Computed values

formula & case & theory & remark & energy change from the stoichiometric interface (relative to O2 and N2 at 0 K, uncorrected) [eV per O replaced] \\
\hline
polar Pca2_1 HfO$_2$(001) slab between the (110) faces of two tungsten electrodes shorted together & 8 cation planes thick, bcc W strained to fit the film, abrupt single-domain model, polarization counted from cubic fluorite, with 1/2 O removed and 1/2 N added for each outermost cation at its top interface, polarized toward the top interface & RPBE on r2SCAN+rVV10 geometries & not checked against measurements; includes any change in the interface's reconstruction & 2.25 \\